Computed values

ZrWMoN2 (Cc, No. 9) by PBEsol -> formation enthalpy -0.80 eV/atom
Hf2ZrCo3 (P4/mmm) by HSE06 (remark: doubtful: it includes the strain energy of another functional's geometry) -> formation enthalpy -0.49 eV/atom
BaScAgSe3 (P2_1/m, No. 11) by LDA (remark: doubtful: it includes the strain energy of another functional's geometry) -> formation enthalpy -1.56 eV/atom
Ca3Zn11 (Immm) by r2SCAN -> formation enthalpy -0.27 eV/atom
PbGe4SeSTe3 (Cm, No. 8) by N12 (remark: doubtful: it includes the strain energy of another functional's geometry) -> formation enthalpy -0.14 eV/atom
Mg2Zn2S3Se (Amm2, No. 38) by PBEsol -> formation enthalpy -1.05 eV/atom
LaFeSi2 (Cmcm, No. 63) by optB88-vdW (remark: doubtful: it includes the strain energy of another functional's geometry) -> formation enthalpy -0.59 eV/atom
Ca2Au2PSb (P3m1, No. 156) by r2SCAN (remark: doubtful: it includes the strain energy of another functional's geometry) -> formation enthalpy -0.91 eV/atom
Y2ScGe2 (P4/mbm) by PET-OMAD-S (machine-learned potential) -> formation enthalpy -0.91 eV/atom
Ba3Pb2Nb4O15 (P3m1) by PBEsol -> formation enthalpy -2.67 eV/atom
Zn2TaN3 (C2/m, No. 12) by vdW-DF-C09 (remark: doubtful: it includes the strain energy of another functional's geometry) -> formation enthalpy -0.81 eV/atom
AmCl3 (P6_3/m, No. 176) by r2SCAN (remark: doubtful: it includes the strain energy of another functional's geometry) -> formation enthalpy -2.30 eV/atom [experiment: formation enthalpy = -977.8 kJ/mol (298.15 K)]